First-principles data

HSE06 on r²SCAN+rVV10 geometries gives Re-substituted 2H-MoS2 (P63/mmc, 12.5% of the Mo sublattice, 2.3×10²¹ dopants/cm³) (bulk layered crystal, periodic array of neutral dopants, at the undoped r2SCAN+rVV10 lattice, no spin-orbit coupling) (remark: not checked against measurements) an energy of the conduction valley at K relative to the band edge (undoped host) of 0.002 eV. TASK on r²SCAN+rVV10 geometries predicts that P-substituted 2H-MoTe2 (P63/mmc, 6.25% of the Te sublattice, 1.6×10²¹ dopants/cm³) (bulk layered crystal, periodic array of neutral dopants, at the undoped r2SCAN+rVV10 lattice, no spin-orbit coupling) (remark: not checked against measurements; its carriers are neither clearly free nor bound) has an energy of the conduction valley at K relative to the band edge (undoped host) of 0.027 eV, a change on doping in the energy of the conduction valley at K relative to the band edge of -0.141 eV and a depth of the valence valley at K below the valence band edge (undoped host) of 0.038 eV.